DFT results

formula; symmetry; case; method; remark; result
hexagonal tungstic oxide; P6/mmm, No. 191; applied [1-100]–[0001] shear of +2.25%; PET-OMat-S (machine-learned potential); -; "strain energy 1.452 meV/atom; shear stress σs 1.314 GPa"
Zn8AlGa; C2/m; -1.5% biaxial strain in the (001) plane; r²SCAN; doubtful; strain energy 2.953 meV/atom
Sn4Ge4SeSTe6; P-1, No. 2; -1.2% (001) biaxial strain; PET-MAD-S 1.6 (machine-learned potential); -; "strain energy 2.272 meV/atom; mean in-plane stress (negative in compression) -1.081 GPa"
InAl7N2P6; Pmm2, No. 25; +2.4% strain along [010], no Poisson relaxation; r²SCAN; -; "strain energy 6.265 meV/atom; uniaxial stress (tension positive) 4.606 GPa"